Simulation summary

DFT (r2SCAN) gives Ge on Si's site next to Pt on Si's site in diamond cubic Si (Fd-3m) (net spin 1 μB at charge +1 and 0 μB at charge 0) (remark: the spin is unsure; the pair isn't bound at some charges; the carrier changes its orbital on the way; such barriers missed their lab check, and real ones can be far lower) a Marcus activation energy for hole capture by the defect in charge state 0 of 0.03 eV.

HSE06 on r2SCAN geometries gives an In atom (bonded to 5 O at 2.01 to 2.45 Å) in amorphous InGaO_x (In/Ga = 1/1) (defect-free, melt-quenched sample 7) (remark: such values missed their lab check, which had only other elements; a learned potential made the glass) a ¹¹⁵In quadrupolar coupling constant C_Q of -296 MHz.

optB88-vdW//rev-vdW-DF2 predicts that Ru(cymene)(chd)(a) → Ru(cyclo[C(CH(CH2)(CH3))CHCHC(CH3)CHCH])(chd)(a) + H(a) on the Ru(10-15) facet precovered by NH at 5.9 per nm² (1.69 nm² cell, chd: 1,3-cyclohexadiene, cymene: p-cymene) (remark: the same calculation in rev-vdW-DF2 missed its lab check on clean surfaces' barriers; the layer rearranges into a higher form than its reference, and a lower one may exist; an adsorbate's ring lies on the surface, and has nearly left its metal; an adsorbed state may be short-lived; the search may have missed a lower arrangement of the layer; a lower path, on which other bonds change too, may exist) has a barrier height from the adsorbed reactant to the transition state of 1.07 eV.

DFT (r2SCAN) predicts that Fe on Si's site near the interface of pseudomorphic Si0.75Ge0.25 on Si(001) (2.1-Å depth into Si0.75Ge0.25 relative to interface 1, bonded to 4 Si atoms) (remark: one site in one model; one charge is only metastable) has a defect transition level (-1/-2) above EV of Si0.75Ge0.25 of 0.70 eV.

DFT (r2SCAN) predicts that diffusion of the pair of substitutional P and a vacancy on Cu sites in bulk θ-CuAl2 (remark: not checked against measurements; a path might leave an antisite behind) has an Em of 1.17 eV.

LC-ωPBE-D3(BJ)/SMD//B3LYP-D4 gives the aqueous cleavage of the Si-O bond of Si-OH at a corner of the cage Si4O6, whose other corners bear H (a cluster model of SiO2) by OH⁻ (3 further explicit waters, etchant at 1 mol/L, associative path) (remark: this method missed its lab check) a ΔG(separated reactants → product complex) at 25 °C of -29.9 kJ mol⁻¹.

DD-RSH-CAM predicts that a substitutional tungsten impurity at the silicon site in tetragonal ZrSiO4 (I41/amd) (remark: a further charge may be stable; the carriers may be the host's own; a charge may not be stable) has a lower limit of the stable charge states of -4 e.

RPBE on r2SCAN geometries predicts that dissolved In in tetragonal Ti2N (P42/mnm) (chemical potentials bounded by the elemental phases or spontaneous vacancy formation, competing compounds not considered) (remark: not checked against measurements; a lower, disordered structure isn't counted; this route is in doubt) has a Ti-rich equilibrium activation enthalpy of interstitial diffusion, with its most stable site as the zero of energy of 3.07 eV and a N-rich equilibrium activation enthalpy of interstitial diffusion, with its most stable site as the zero of energy of 4.85 eV.

ωB97M-V/C-PCM//B3LYP-D4 gives the aqueous oxidation of the Ge-Si bond of GeH2(SiH3)-SiH3 (a cluster model of SiGe) by H2O2 (1 further explicit water, etchant at 1 mol/L, multistep oxidation) (remark: this method missed its lab check; ωB97M-V's barriers for Ge and SiGe are far above those from measured etch rates) a Gibbs free energy barrier at 25 °C (largest rise from the reactants or any preceding minimum) of 151.4 kJ mol⁻¹ and a log10 of the Eyring rate constant per bond (s⁻¹) at 25 °C and 1 M etchant of -13.7.

r2SCAN+rVV10 predicts that initially bare tetragonal SrTiO3(001), SrO-ended, after replacing 5.0 O per nm² by 2 Br each (1.21 nm² cell) (remark: a rebuilt layer, which a real surface needn't reach) has an avg. Bader partial charge prior to modification, surface Ti binding 1 added Br of 2.32 e, a ⟨q_Bader⟩ after modification, surface Ti coordinated by 1 added Br of 2.28 e, an avg. Ti-O back bond length, surface before modification, intact bonds, surface Ti with 1 added Br of 1.957 Å and a final mean length of surviving Ti–O back bonds at surface Ti coordinated by 1 added Br of 1.926 Å.

hybrid DFT (HSE06) predicts that a Ga vacancy near the interface of SiO2 on the polar faces of Al0.25Ga0.75N (5.8 Å into the Al0.25Ga0.75N from interface 1, the metal face, (0001), of Al0.25Ga0.75N against SiO2, at a site bonded to 4 N) (remark: one site in one model; a metastable level; the defect moves or rebonds away from this site; an unsure charge correction; a broken-symmetry spin state; this method missed its lab check) has a defect transition level (+3/0) above EV of Al0.25Ga0.75N of 0.98 eV.

PBEsol on r2SCAN+rVV10 geometries gives a short-circuited Pt(001)/BaTiO3(001)/Pt(001) capacitor with a tetragonal P4mm film (single-domain BaO-terminated slab at -3% biaxial misfit strain, 17 cation layers thick, fcc Pt constrained to the slab's in-plane lattice, abrupt contacts) (remark: not checked against measurements) an out-of-plane E-field in the film (negative if depolarizing) of 0.8 MV/cm.

DFT (r2SCAN) gives an In atom (bonded to 5 O; 3.79 Å from the defect) at interstitial H (charge -1; as a hydroxyl; nearest metals Zn at 2.5 Å, In at 2.5 Å, Zn at 2.5 Å, In at 2.9 Å and Zn at 3.1 Å) in amorphous InZnO_x (In/Zn = 2/1) (remark: not checked against measurements; a learned potential made the glass; it may ionize in a larger cell; metals trap two of the electrons, and in HSE06 such forms are almost never as stable as charge +1; without the cell's charged background, about 0.2 eV higher per unit of positive charge; with the core hole its sign may differ) an initial-state In 1s binding energy relative to the average for indium in the defect-free film of 0.09 eV and an In 1s binding energy shift without final-state effects, relative to the same atom in the absence of the defect of 0.13 eV.

HISS gives P on Si's site near the interface of SiO2 on Si0.75Ge0.25(001) strained to Si (d = 1.1 Å from interface 1 into a-SiO2, local coordination 4 × O) (remark: one site in one model; shallow levels aren't counted) a lowest-energy charge state over the entire Si0.75Ge0.25 bandgap of 1 e.

RPBE on r2SCAN geometries predicts that substitutional antimony on an iridium site in a-Ir45Ta55 (site-averaged) (remark: not checked against measurements; a learned potential made the glass; only 2 sites gave a value; sites were chosen for an easy hop of the host's atom) has a vacancy binding energy, Eb, with a neighbouring Ir vacancy (positive if attractive) of 0.30 eV and a hopping barrier to a neighbouring vacant Ir site of 0.33 eV.

hybrid DFT (HSE06) gives an yttrium–carbon defect pair (Y(Zr)–C(O)) in monoclinic ZrO2 (most stable configuration of each charge state) (remark: the supercell may bias an open shell's anisotropy; not checked against measurements) a hydrostatic strain-induced shift in formation energy for charge state q = +2 at ΔV/V = -1.5%, with EF at the valence band maximum of 64 meV, an E_form(ε_biax = -2%) − E_form(ε_biax = 0), (001) plane, q = +2, EF = EV of 200 meV, an E_form(ε_biax = +2%) − E_form(ε_biax = 0), (001) plane, q = +2, EF = EV of -360 meV, a formation energy relative to the unstrained crystal at -1% strain under [100] uniaxial stress, charge +2, Fermi energy at the valence band edge of 12 meV and a formation energy relative to the unstrained crystal at +1% strain under [100] uniaxial stress, charge +2, Fermi energy at the valence band edge of -24 meV.

PBEsol at r2SCAN's lattice predicts that a titanium–silicon defect pair (Ti(Hf)–Si(Hf)) in baddeleyite-type HfO2 (charge -1, C1 symmetry, local vibrational mode: the 2nd highest of 3, mainly a stretch of O-Si) (remark: its lab check passed, but had no case like this) has a harmonic frequency of 844 cm⁻¹.

PBEsol on HSE06 geometries predicts that a molybdenum–aluminum defect pair (Mo(In)–Al(In)) in c-In2O3 (charge +1, spin 1, on the In site with 6 O at a mean 2.18 Å and the In site with 6 O at a mean 2.19 Å, about C1 symmetry, nucleus: In with 6 O at 2.11 to 2.28 Å, 3.37 Å from the atom with the most spin) (remark: not a gapped ground state in this method) has a quadrupolar coupling constant CQ of ¹¹⁵In of -91.0 MHz and a Voronoi atomic spin population ρ of 0.006 electrons.

HSE06 on r2SCAN geometries predicts that an O atom (bonded to 1 In, 1 Ga and 2 Zn; 3.41 Å from the defect) at an O vacancy (charge +2; the missing O was bonded to 2 In and 2 Zn; nearest metals Zn at 1.8 Å, Zn at 2.0 Å, In at 2.4 Å, In at 2.4 Å and Ga at 3.1 Å) in amorphous phase of In-Ga-Zn-O with 5:1:3 cation stoichiometry (remark: such values missed their lab check; a learned potential made the glass; includes a lasting rearrangement of the glass) has a ¹⁷O quadrupolar coupling constant C_Q of 1.74 MHz.

r2SCAN + harmonic transition-state theory predicts that an ordinary Al–O bond near the interface between the Al2O3 film and the Si(001) surface (1.8 Å into the amorphous Al2O3 from interface 1, the upper (001) face of Si against Al2O3, total charge 0, reaction: Al-O + H2O → Al-OH + H-O) (remark: one path at one site in one model; an end point may not be fully relaxed; more than one step, with one saddle converged; only H's modes are counted, with one too many at the saddle; no tunnelling; not checked against measurements) has a factor by which the reverse reaction is faster with hydrogen than with deuterium at 125 °C of 1.0 and a factor by which the reverse reaction is faster with hydrogen than with deuterium at 400 °C of 1.0.

HSE06 on r2SCAN geometries predicts that an In atom (with a share of the trapped electrons; neighbours O at 2.09, 2.12, 2.25 and 2.30 Å; nearest metal In at 2.82 Å; 2.74 Å from the defect) at interstitial H (charge -1; as a hydroxyl; nearest metals Ga at 2.5 Å, Ga at 2.6 Å, In at 2.7 Å, In at 3.2 Å and Ga at 3.2 Å) in amorphous In-Ga oxide (In:Ga = 1:2) (remark: such values missed their lab check, which had only other elements; a learned potential made the glass; metals trap two of the electrons, and in HSE06 such forms are almost never as stable as charge +1; the sign means little, as η is near 1) has a ¹¹⁵In quadrupolar coupling constant C_Q of 198 MHz and an EFG asymmetry parameter η of 0.92.

HSE06 on r2SCAN geometries predicts that a Zn atom (bonded to 4 O at 1.94 to 2.02 Å) in amorphous GaZnO_x (Ga/Zn = 1/1) (defect-free, melt-quenched sample 8) (remark: such values missed their lab check; a learned potential made the glass) has a ⁶⁷Zn quadrupole coupling constant (C_Q) of -13.5 MHz.

DFT (r2SCAN) gives V_N + F near the Si3N4/Si(001) interface (z = 0.3 Å into amorphous Si3N4, with z = 0 at interface 1) (remark: one site in one model; the defect moves or rebonds away from this site; includes a wider rearrangement of the stack; its depth differs with its charge; not checked against measurements) a binding energy Eb with respect to a free F atom (EF at Si mid-gap, Eb > 0 if bound) of 6.86 eV and a binding energy relative to an isolated F atom with the Fermi level at the Si conduction band minimum (positive = bound) of 6.48 eV.

DFT (r2SCAN) predicts that a Zn atom (bonded to 4 O at 1.84 to 2.09 Å) in amorphous GaZnO_x (Ga/Zn = 2/1) (defect-free, melt-quenched sample 6) (remark: such values missed their lab check; a learned potential made the glass; the sign means little, as η is near 1) has a ⁶⁷Zn quadrupole coupling constant (C_Q) of 28.7 MHz and an EFG asymmetry parameter η of 0.95.